{"compound": "NaGaSi₂O₆ clinopyroxene", "method": "HSE", "electronic permittivity": 2.83, "refractive index": 1.68, "birefringence": 0.010, "reflectance below the gap": 0.065, "electronic polarisability [Å³ per formula unit]": 9.44}
{"compound": "orthorhombic Rh₃Pt₃B₂", "space_group": "No. 63", "system": "XPS Rh 3d signal, reference: rhodium, in space group 225", "method": "r²SCAN", "binding energy from the Fermi level [eV]": 307.05, "binding energy shift [eV]": -0.15, "initial state part of the shift [eV]": -0.27, "screening part of the shift [eV]": 0.12}
{"compound": "orthorhombic Ba₂Cu₃O₅", "space_group": "No. 65", "system": "at T = 300 K", "method": "r²SCAN", "lattice thermal conductivity within one 100 nm grain (a) [W/(m K)]": 5.1, "lattice thermal conductivity within one 100 nm grain (b) [W/(m K)]": 3.0, "lattice thermal conductivity within one 100 nm grain (c) [W/(m K)]": 2.3}
{"compound": "Ba3Y2OsO9", "space_group": "P-3m1", "method": "r²SCAN", "remark": "has imaginary modes; may be too low, without LO-TO splitting", "highest phonon frequency [cm-1]": 787}